Calculated properties

compound  case  functional  remark  result
gaseous BH2(CO)  name: carbonyldihydridoboron  ωB97M-V//ωB97X-D3(BJ)  -  B 2p character of the excess-electron orbital in the relaxed anion 49 %; C 2p character of the excess-electron orbital in the relaxed anion 26 %; O 2p character of the excess-electron orbital in the relaxed anion 22 %; RMS radius of the excess-electron orbital in the relaxed anion 1.7 angstrom
gaseous BCl2(OiPr)  name: dichloro(isopropoxy)borane  ωB97M-V//ωB97X-D3(BJ)  the ion is at best metastable  B 2p character of the excess-electron orbital in the relaxed anion 37 %; B 2s character of the excess-electron orbital in the relaxed anion 21 %; Cl 3p character of the excess-electron orbital in the relaxed anion 17 %; O 2p character of the excess-electron orbital in the relaxed anion 8 %; proportion of the additional electron's orbital in the relaxed negative ion not described by the free atoms' occupied shells 15 %; RMS radius of the excess-electron orbital in the relaxed anion 1.9 angstrom
gaseous B(SiH3)3  name: tris(silyl)borane  ωB97M-V//ωB97X-D3(BJ)  -  B 2p character of the excess-electron orbital in the relaxed anion 68 %; H 1s character of the excess-electron orbital in the relaxed anion 20 %; proportion of the additional electron's orbital in the relaxed negative ion not described by the free atoms' occupied shells 10 %; RMS radius of the excess-electron orbital in the relaxed anion 1.9 angstrom